DFT results

trigonal Zn<sub>3</sub>CuAg (P3m1, No. 156) by PET-OMAD-S (machine-learned potential) → bulk modulus B<sub>0</sub> 95 GPa
PtPdCu2 (C2/m) by EAM (force field) → bulk modulus B<sub>0</sub> 170 GPa
Pt2GeSi (P21/m) by PET-OMat-S (machine-learned potential) → bulk modulus B<sub>0</sub> 154 GPa
monoclinic Zr<sub>3</sub>Hf<sub>3</sub>SiC<sub>2</sub>N<sub>3</sub> (Cm, No. 8) by PET-OMAD-S (machine-learned potential) → bulk modulus B<sub>0</sub> 202 GPa